Computed values

When Nd(OH)2Cl [P2_1/m] is calculated with GW (G0W0@r²SCAN) (remark: 4f levels left out), the calculated band gap is 7.91 eV.
When CmCO [C2/m] is calculated with HSE, the calculated band gap is 3.67 eV.
We ran HSE on RbBaPaSe4 [I4mm] and found that its calculated band gap is 1.57 eV.
When MnHfSe3 (manganese hafnium selenide) [Ama2] is calculated with HSE, the calculated band gap is 1.52 eV.
We ran r²SCAN on intermetallic AgZnGa [C2/m] and found that its calculated band gap is 0.00 eV.
When tetragonal K2SnCl6 is calculated with HSE, the calculated band gap is 4.02 eV.
When FeGa2Cl8 (iron gallium chloride) [C2/c] is calculated with r²SCAN+U+rVV10, the calculated band gap is 3.25 eV.
We ran r²SCAN on Zr6IrP2 [P-62m] and found that its calculated band gap is 0.00 eV.
When BaTcO4 [I41/a] is calculated with r²SCAN, the calculated band gap is 0.26 eV.
We ran r²SCAN on intermetallic Ti3MoGa2 [Cmmm] and found that its calculated band gap is 0.00 eV.
When NaAcF4 (sodium actinium fluoride) [P4/mmm] is calculated with r²SCAN, the calculated band gap is 7.08 eV.
When HAsO2 [Pna2_1] is calculated with HSE, the calculated band gap is 5.06 eV.